Simulation summary

monoclinic Ga2SSeTe in Cm, (010) slab, 7.8 Å film by r2SCAN meta-GGA -> E_surf 0.30 J m⁻²
monoclinic ZrPS in C2/m by DFT (PBEsol) -> DOS within ~0.4 eV of E_F 0.183 states/eV per atom
orthorhombic In3Ga2As3Sb2 in Imm2, (010) slab, 4.3 Å film by r2SCAN meta-GGA -> valence band maximum below the vacuum level 4.72 eV
tetragonal B2NP in P-4m2, (100) slab, 13.0 Å film by r2SCAN meta-GGA -> electron affinity 4.64 eV
rhombohedral MoNi2Si3 in R3m, (11-20) slab, 3.7 Å film by HSE06 hybrid DFT -> DOS within ~0.2 eV of E_F 0.319 states/eV per atom
rhombohedral Ca2BiSb in R3m, (11-20) slab, 9.8 Å film by r2SCAN+SOC (remark: doubtful: it includes the strain energy of another functional's geometry) -> E_surf 0.72 J m⁻²
SrS2O6 in R3, sheet, 4 layers by HSE06+D3 -> valence band maximum below the vacuum level 9.03 eV
MgAg2TeSe4 in Imma, (110) surface, 5.6 Å film by DFT (PBEsol) -> electron affinity 4.62 eV
rhombohedral MgFeCr3AlO8 in R3m by r2SCAN meta-GGA (remark: not the ground state) -> largest atomic spin magnetic moment 3.436 μ_B
rhombohedral Te2Se in R3m, 2D sheet, 2 layers by vdW-DF-C09 -> electron effective mass 0.09 m_0
squaric acid (C2HO2), N-on-O substitution (site 4 of 4), 1 in 16 by HSE06+D3(BJ) -> theoretical largest energy gap near the Fermi level 2.847 eV, theoretical HOMO-LUMO energy gap ΔE_HL 0.848 eV, total spin moment m_s of the cell 1 μ_B, largest atomic spin magnetic moment 0.397 μ_B
monoclinic Ca5Au2 in C2/c, (001) slab, 3.8 Å film by DFT (PBEsol) -> DOS within ~0.2 eV of E_F 0.543 states/eV per atom
α-ThSi2-type strontium disilicide, Zr-on-Sr substitution, 1 in 10 by PET-OMat-S (machine-learned potential) -> substitution energy 0.99 eV
hexagonal Zr3Au3Cu2 in P-62m, (10-10) slab, 11.9 Å film by DFT (PBEsol) -> DOS within ~0.2 eV of E_F 0.995 states/eV per atom
monoclinic Mg2CdHgSe4 in Cm by DFT (PBEsol) (remark: doubtful) -> static k value 10.9
tetragonal LaRhPdP2 in P4/nmm, (100) slab, 6.3 Å film by rVV10 -> work function Φ 4.12 eV